First-principles data

| compound | system | theory | remark | result |
|---|---|---|---|---|
| reaction [Pd(H2O)4]²⁺ + C2H8N2 ⇌ [Pd(C2H8N2)(H2O)2]²⁺ + 2 H2O in aqueous solution | ligand, in any protonation state: ethylenediamine | ωB97M-V/C-PCM//B3LYP-D4 with no outer waters | the same calculation in ωB97M-V/SMD missed its lab check | decadic logarithm of the complexation constant at 25 °C 36.9 |
| the aqueous equilibrium [In(H2O)6]³⁺ + C6H6NO6³⁻ ⇌ [In(C6H6NO6)(H2O)3] + 3 H2O | ligand, in any protonation state: nitrilotriacetate | LC-ωPBE-D3(BJ)/SMD//B3LYP-D4 with no outer waters | the same calculation in ωB97M-V/SMD missed its lab check; the method's mean absolute error on like measurements is 8.8 log units | decadic logarithm of the complexation constant at 25 °C 44.5 |
| the aqueous equilibrium [SbF4(H2O)]⁻ + F⁻ ⇌ [SbF5]²⁻ + H2O | - | r²SCAN-D4/SMD//B3LYP-D4 with no outer waters | the same calculation in ωB97M-V/SMD missed its lab check; the method's mean absolute error on like measurements is 8.8 log units | decadic logarithm of the complexation constant at 25 °C 9.7 |
| conversion of aqueous [Cr(HO2)2(H2O)4]⁺ and HO2⁻ into dissolved [Cr(HO2)3(H2O)3] plus H2O | ligand, in any protonation state: peroxide | ωB97M-V/SMD//B3LYP-D4 with 12 explicit outer waters | this method missed its lab check; the method's mean absolute error on like measurements is 1.8 log units | decadic logarithm of the complexation constant at 25 °C 3.9; standard free energy of reaction (ΔG°_r, 25 °C) -22.3 kJ/mol |
| reaction [Ni(H2O)6]²⁺ + C3H4N2 ⇌ [Ni(C3H4N2)(H2O)5]²⁺ + H2O in aqueous solution | ligand, in any protonation state: pyrazole | PBE0-D3(BJ)/SMD//B3LYP-D4 with 12 explicit outer waters | the same calculation in ωB97M-V/SMD missed its lab check; the method's mean absolute error on like measurements is 2.2 log units | decadic logarithm of the complexation constant at 25 °C 5.3 |
| the aqueous equilibrium [AgCl2]⁻ + Cl⁻ ⇌ [AgCl3]²⁻ | - | PBE0-D3(BJ)/SMD//B3LYP-D4 with no outer waters | the same calculation in ωB97M-V/SMD missed its lab check; the method's mean absolute error on like measurements is 8.8 log units | decadic logarithm of the complexation constant at 25 °C -0.6 |
| aqueous equilibrium [Au(SO3)(H2O)]⁻ + SO3²⁻ ⇌ [Au(SO3)2]³⁻ + H2O | ligand, in any protonation state: sulfite | PBE0-D3(BJ)/SMD//B3LYP-D4 with no outer waters | the same calculation in ωB97M-V/SMD missed its lab check; the method's mean absolute error on like measurements is 8.8 log units | decadic logarithm of the complexation constant at 25 °C 17.8 |
| aqueous-phase ligand exchange [Ag(H2O)5]⁺ + CN⁻ → [Ag(CN)(H2O)2] + 3 H2O | ligand, in any protonation state: cyanide | DLPNO-CCSD(T)/CBS//B3LYP-D4 plus ωB97M-V/SMD solvation with no outer waters | the same calculation in ωB97M-V/SMD missed its lab check; the method's mean absolute error on like measurements is 9.5 log units; a structure keeps a stray imaginary mode | decadic logarithm of the complexation constant at 25 °C 21.6 |
| reaction [Co(H2O)6]³⁺ + C4H4O6²⁻ ⇌ [Co(C4H4O6)(H2O)4]⁺ + 2 H2O in aqueous solution | ligand, in any protonation state: L-tartrate | LC-ωPBE-D3(BJ)/SMD//B3LYP-D4 with no outer waters | the same calculation in ωB97M-V/SMD missed its lab check; the method's mean absolute error on like measurements is 8.8 log units | decadic logarithm of the complexation constant at 25 °C 28.3 |
| complexation equilibrium [Ni(C3H2O4)(H2O)4](aq) + C3H2O4²⁻(aq) ⇌ [Ni(C3H2O4)2(H2O)2]²⁻(aq) + 2 H2O | ligand, in any protonation state: malonate | ωB97M-V/SMD//B3LYP-D4 with 12 explicit outer waters | this method missed its lab check; the method's mean absolute error on like measurements is 1.8 log units | decadic logarithm of the complexation constant at 25 °C 2.8; standard free energy of reaction (ΔG°_r, 25 °C) -16.1 kJ/mol |
| the aqueous equilibrium [ZrCl5(H2O)]⁻ + Cl⁻ ⇌ [ZrCl6]²⁻ + H2O | - | ωB97M-V/SMD//B3LYP-D4 with 12 explicit outer waters plus a DLPNO-CCSD(T) correction found without them | the same calculation in ωB97M-V/SMD missed its lab check; the method's mean absolute error on like measurements is 2.3 log units | decadic logarithm of the complexation constant at 25 °C -4.8 |
| reaction [Ru(H2O)6]³⁺ + C7H5N2⁻ ⇌ [Ru(C7H6N2)(OH)(H2O)4]²⁺ + H2O in aqueous solution | ligand, in any protonation state: benzimidazole | PBE0-D3(BJ)/SMD//B3LYP-D4 with no outer waters | the same calculation in ωB97M-V/SMD missed its lab check; the method's mean absolute error on like measurements is 8.8 log units | decadic logarithm of the complexation constant at 25 °C 33.6 |
| solution-phase equilibrium C2H4NO2⁻ + [Cu(H2O)6]²⁺ ⇌ [Cu(C2H4NO2)(H2O)3]⁺ + 3 H2O (solvent: water) | ligand, in any protonation state: acetohydroxamate | ωB97M-V/C-PCM//B3LYP-D4 with no outer waters | the same calculation in ωB97M-V/SMD missed its lab check | decadic logarithm of the complexation constant at 25 °C 27.6 |
| reaction [Fe(H2O)6]²⁺ + C6H5N3 ⇌ [Fe(C6H5N3)(H2O)5]²⁺ + H2O in aqueous solution | ligand, in any protonation state: benzotriazole | PBE0-D3(BJ)/SMD//B3LYP-D4 with 12 explicit outer waters | the same calculation in ωB97M-V/SMD missed its lab check; the method's mean absolute error on like measurements is 2.2 log units | decadic logarithm of the complexation constant at 25 °C 0.7 |
| reaction [Cu(H2O)6]²⁺ + C2H8N2 ⇌ [Cu(C2H8N2)(H2O)3]²⁺ + 3 H2O in aqueous solution | ligand, in any protonation state: ethylenediamine | r²SCAN-D4/SMD//B3LYP-D4 with 12 explicit outer waters | the same calculation in ωB97M-V/SMD missed its lab check; the method's mean absolute error on like measurements is 1.9 log units; a structure keeps a stray imaginary mode | decadic logarithm of the complexation constant at 25 °C 15.4 |
| aqueous ligand substitution [TaCl5(H2O)] + Cl⁻ → [TaCl6]⁻ + H2O | - | DLPNO-CCSD(T)/CBS//B3LYP-D4 plus ωB97M-V/SMD solvation with no outer waters | the same calculation in ωB97M-V/SMD missed its lab check; the method's mean absolute error on like measurements is 9.5 log units | decadic logarithm of the complexation constant at 25 °C 12.3 |
| aqueous equilibrium [In(H2O)6]³⁺ + P2O7⁴⁻ ⇌ [In(HP2O7)(OH)(H2O)3]⁻ + 2 H2O | ligand, in any protonation state: pyrophosphate | PBE0-D3(BJ)/SMD//B3LYP-D4 with no outer waters | the same calculation in ωB97M-V/SMD missed its lab check; the method's mean absolute error on like measurements is 8.8 log units | decadic logarithm of the complexation constant at 25 °C 43.4 |
| the aqueous equilibrium [Pd(H2O)4]²⁺ + CH2N5⁻ ⇌ [Pd(CH3N5)(OH)(H2O)2]⁺ + H2O | ligand, in any protonation state: 5-aminotetrazolate | r²SCAN-D4/SMD//B3LYP-D4 with no outer waters | the same calculation in ωB97M-V/SMD missed its lab check; the method's mean absolute error on like measurements is 8.8 log units | decadic logarithm of the complexation constant at 25 °C 21.9 |
| reaction [Fe(H2O)6]²⁺ + C2H3N3 ⇌ [Fe(C2H3N3)(H2O)5]²⁺ + H2O in aqueous solution | ligand, in any protonation state: 1,2,4-triazole | PBE0-D3(BJ)/SMD//B3LYP-D4 with 12 explicit outer waters | the same calculation in ωB97M-V/SMD missed its lab check; the method's mean absolute error on like measurements is 2.2 log units | decadic logarithm of the complexation constant at 25 °C 4.0 |
| complexation equilibrium [Pt(H2O)4]²⁺ + NO3⁻ ⇌ [Pt(NO3)(H2O)3]⁺ + H2O in water | ligand, in any protonation state: nitrate | r²SCAN-D4/SMD//B3LYP-D4 with no outer waters | the same calculation in ωB97M-V/SMD missed its lab check; the method's mean absolute error on like measurements is 8.8 log units | decadic logarithm of the complexation constant at 25 °C 7.1 |
| formation of [Cu(C3H4N2)(H2O)2]⁺ from [Cu(H2O)4]⁺ and C3H4N2 in water with loss of 2 H2O | ligand, in any protonation state: imidazole | DLPNO-CCSD(T)/CBS//B3LYP-D4 plus ωB97M-V/SMD solvation with no outer waters | the same calculation in ωB97M-V/SMD missed its lab check; the method's mean absolute error on like measurements is 9.5 log units | decadic logarithm of the complexation constant at 25 °C 10.2 |
| reaction [MoF4(H2O)2]⁻ + F⁻ ⇌ [MoF5(H2O)]²⁻ + H2O in aqueous solution | - | ωB97M-V/SMD//B3LYP-D4 with 12 explicit outer waters | this method missed its lab check; the method's mean absolute error on like measurements is 1.8 log units | decadic logarithm of the complexation constant at 25 °C -2.1; standard free energy of reaction (ΔG°_r, 25 °C) 12.2 kJ/mol |
| the aqueous equilibrium [FeCl4]⁻ + Cl⁻ + H2O ⇌ [FeCl5(H2O)]²⁻ | - | r²SCAN-D4/SMD//B3LYP-D4 with no outer waters | the same calculation in ωB97M-V/SMD missed its lab check; the method's mean absolute error on like measurements is 8.8 log units | decadic logarithm of the complexation constant at 25 °C -7.0 |
| the aqueous equilibrium [Ni(NH3)2(H2O)4]²⁺ + NH3 ⇌ [Ni(NH3)3(H2O)3]²⁺ + H2O | - | ωB97M-V/C-PCM//B3LYP-D4 with no outer waters | the same calculation in ωB97M-V/SMD missed its lab check | decadic logarithm of the complexation constant at 25 °C 4.0 |